Computed values

Within r2SCAN+rVV10, initially bare Si(111), with adatoms and rest atoms (2×2), after adsorbing 7.8 HCl per nm² (1.53 nm² cell) (remark: a rebuilt layer, which a real surface needn't reach; from a provisional projection) is found to have a mean ICOHP of the intact back bonds to Si before the modification (lifted surface Si bonded to 2 Cl and 1 H of the added atoms) of -4.46 eV and a mean ICOHP of the intact back bonds to Si after the modification (lifted surface Si bonded to 2 Cl and 1 H of the added atoms) of -5.36 eV.
Within r2SCAN+rVV10, 4H-SiC(000-1), with one H on each top C atom, after adsorbing 1.0 HCl per nm² (0.98 nm² cell) (remark: a rebuilt layer, which a real surface needn't reach; from a provisional projection; on the hexagonally stacked one of this polytype's two terraces) is found to have a mean ICOHP of the intact C–Si back bonds before modification, for surface C bonded to 1 H of the added atoms of -7.21 eV and an avg. ICOHP (C–Si back bonds, intact), after modification, surface C bound to 1 added H of -7.36 eV.